DFT results

We ran r2SCAN+rVV10 on HPbSeCl [C2/m] ((001) biaxial strain, ε = -1.5%) and found that its elastic strain energy is 0.371 meV atom⁻¹ and its average in-plane stress (tensile positive) is -0.111 GPa.
When TiO2-II [Pbcn] (uniaxial [010] strain of +2.4%) is calculated with PBEsol+U, the elastic strain energy is 3.878 meV atom⁻¹ and the σ (uniaxial, tension positive) is 5.138 GPa.
We ran DFT-PBEsol on AgAu2TeSe3I [Cm] (+1.5% uniaxial strain along [001]) and found that its elastic strain energy is 0.111 meV atom⁻¹ and its σ (uniaxial, tension positive) is 0.091 GPa.
We ran r2SCAN+SOC on Au2AgIn2Sn [P-4m2] (-2.25% biaxial strain in the (001) plane, other dimensions held) (remark: doubtful) and found that its elastic strain energy is 12.52 meV atom⁻¹.
We ran DFT-PBEsol on RbK2H2F [I4/mmm] (-0.75% biaxial strain in the (001) plane) and found that its elastic strain energy is 0.371 meV atom⁻¹ and its average in-plane stress (tensile positive) is -0.369 GPa.
We ran MACE-MPA-0 (machine-learned potential) on Ag2HgGeTe4 [I-4] ((001) biaxial strain, ε = +0.75%) and found that its elastic strain energy is 0.349 meV atom⁻¹ and its average in-plane stress (tensile positive) is 0.222 GPa.
We ran PET-OMat-S (machine-learned potential) on Mo2Cr3Fe [R-3m] (uniaxial [11-20] strain of -1.5%) and found that its elastic strain energy is 1.966 meV atom⁻¹ and its σ (uniaxial, tension positive) is -3.358 GPa.
When ZnTiO3 [Cmc21] (uniaxial [010] strain of +3%) is calculated with DFT-PBEsol, the elastic strain energy is 4.419 meV atom⁻¹ and the σ (uniaxial, tension positive) is 4.451 GPa.